DFT results

At the r2SCAN level, Al7Cu2Ca3 [No. 166] shows a formation energy from the elements of -0.36 eV per atom. At the r2SCAN level, RbK2BN2 [I4/mmm] shows a formation energy from the elements of -0.53 eV per atom. According to r2SCAN, SrRh6Bi4 [P-6m2] has a formation energy from the elements of -0.23 eV per atom. According to HSE06, Cu2HgSiS4 [Pmn21] has a formation energy from the elements of -0.53 eV per atom. At the r2SCAN+rVV10 level, AgBiHgBr6 [R3] shows a formation energy from the elements of -0.63 eV per atom. At the r2SCAN level, CaCs2SiO4 [No. 29] shows a formation energy from the elements of -2.67 eV per atom. According to r2SCAN, Mg17Sr2 [No. 166] has a formation energy from the elements of -0.05 eV per atom. At the r2SCAN level, Li2In3 [P4/mmm] shows a formation energy from the elements of -0.26 eV per atom. According to vdW-DF-cx, Ga3InSe3S [No. 156] has a formation energy from the elements of -0.54 eV per atom. According to r2SCAN, Eu2BaSiO5 [No. 140] has a formation energy from the elements of -3.18 eV per atom. At the PBEsol level, In3Pd4Mg [No. 229] shows a formation energy from the elements of -0.61 eV per atom. According to r2SCAN+rVV10, W2Ag3Rb7O8 [No. 8] has a formation energy from the elements of -1.51 eV per atom.